crystal	space group	system	functional	remark	result
Si–N bond cleavage by aqueous HF2⁻ in the silicon nitride cluster model SiF3-NHSiF3	-	3 further explicit waters, etchant at 1 mol/L, associative path	r²SCAN-D4/SMD//B3LYP-D4	this method missed its lab check; a structure keeps a stray imaginary mode	Gibbs energy of the fourth intermediate relative to the separated reactants (adduct, 25 °C) -57.1 kJ/mol
protonolysis reaction MoOF4(g) + H2O2(g) → MoO(OOH)F3(g) + HF(g)	-	-	PW6B95-D3(BJ)//ωB97X-D3(BJ)	the same calculation in ωB97M-V missed its lab check on transition metals' reaction enthalpies	reaction enthalpy at 298 K 4.9 kJ/mol
Ge (germanium)	-	silicon-fluorine pair (Si_Ge–F_i), at the measured lattice, charge +1, C1 symmetry, atom: the defect's Si, with 1 F and 3 Ge as neighbours	r²SCAN	-	on-site force constant (stiffest axis, with all other atoms held) 20.4 eV/Å²; on-site force constant (middle axis, with all other atoms held) 14.6 eV/Å²; on-site force constant (softest axis, with all other atoms held) 14.3 eV/Å²
Zn/Rh(111) (single adatom, B step, triangular microfacet)	-	-	RPBE	the same calculation in r2SCAN+rVV10 missed its lab check on barriers	hopping barrier on the upper terrace 0.087 eV; hopping barrier along the step's foot 0.282 eV; barrier for descending the step by a hop, from its upper edge 0.299 eV; Ehrlich-Schwoebel barrier by a hop (descent saddle less terrace saddle) 0.218 eV; barrier for descending the step by exchange, from its upper edge 0.622 eV; Ehrlich-Schwoebel barrier by exchange (descent saddle less terrace saddle) 0.541 eV
initially bare cubic TaN(100), then modified (added O: 5.2 per nm²)	-	recoil ejection of N from the surface, kick along the outward normal to the N atom, which has 3 N-Ta bonds to the surface and lies 0.81 Å below the highest atom, 0.77 nm² cell at 0 K, one trajectory after a recoil of 10.39 eV	r²SCAN molecular dynamics	-	rise of the N (at 57.82 fs) 3.54 Å; rise of the N (at 73.14 fs) 4.04 Å
Ni2Al3	P-3m1	dissolved Os, rich limits set by the pure elements or spontaneous vacancies, ignoring other compounds	r²SCAN	this method missed its lab check	equilibrium activation energy of diffusion by Ni vacancies, from its most stable site (Ni-rich) 4.88 eV; equilibrium activation energy of diffusion by Ni vacancies, from its most stable site (Al-rich) 3.29 eV
hydroxylated (0001) surface of α-Al2O3 with a bridging OH density of 15.3 nm⁻²	-	C atom (bonded to 3 H and Al; C-Al 1.98 Å; one of 2 alike) of intact adsorbed Al2Me6, coverage 0.73 per nm²	r²SCAN ΔSCF on r²SCAN+rVV10 geometries	its lab check passed, but had no case like this; partly dissociated, with a bond stretched by over 18%	core-level C 1s binding energy (from the vacuum level of the adsorbate-free surface, calibrated to one measured line) 287.66 eV
a shorted capacitor of wurtzite Al0.75Y0.25N (0001) between Hf-ended HfN(111) electrodes	-	8 cation planes thick, ordered alloy with zigzag chains of the rarer cation, rock-salt HfN strained to fit the film, abrupt single-domain model	TASK on r²SCAN+rVV10 geometries	not checked against measurements	out-of-plane electric field in the film (negative if it opposes the polarization) 2.9 MV/cm
amorphous gallium-zinc oxide (5:1 Ga:Zn)	-	O atom (neighbours Ga at 1.84 Å (which has 4 O), Ga at 1.94 Å (3 O), Ga at 1.98 Å (3 O); 2.49 Å from the defect) at an O vacancy with one H 2.0 Å away (charge -1; as H on metal; the missing O was bonded to 3 Ga; the metals nearest to the vacant site are Ga at 1.2 Å, Ga at 1.5 Å, Ga at 2.9 Å, Ga at 3.3 Å and Ga at 3.5 Å)	r²SCAN	not checked against measurements; a learned potential made the glass; metals trap two of the electrons; includes a lasting rearrangement of the glass; without the cell's charged background, about 0.2 eV higher per unit of positive charge; with the core hole its sign may differ	initial-state O 1s binding-energy shift (relative to its element's mean in the defect-free film) 0.19 eV; initial-state O 1s binding-energy shift (relative to the same atom without the defect) -1.05 eV
H-covered 3C-SiC(001)-2×1	-	reaction SiHCl(g) + H* → SiH2Cl* (insertion in a surface bond) at a surface Si atom, 1.52 nm² cell	r²SCAN+rVV10	-	Si-Si distance at the transition state (a bond that the reaction forms) 2.38 Å; Si-H distance at the transition state (a bond that the reaction forms) 1.67 Å; Si-H distance at the transition state (a bond that the reaction breaks) 1.73 Å; lower bound on the transition state's imaginary frequency 293 cm-1
defect-free O site near the interface of a-Al2O3 on the SnO(001) surface	-	3.8 Å into the amorphous Al2O3 from interface 2, total charge +1, reaction: O-H → H on another O, sought towards the channel's middle	HSE06+D3(BJ)	one path at one site in one model; an end point may not be fully relaxed; not checked against measurements	forward barrier 0.93 eV
InP (indium(III) phosphide)	-	beryllium-phosphorus pair (Be_In–P_In), charge +1, Cs symmetry, local vibrational mode: the 2nd highest of 14 found about its light atoms	PBEsol at r²SCAN's lattice	further local modes may be missing; the cell may be too small	harmonic wavenumber (64-site cell, one k-point) 452 cm-1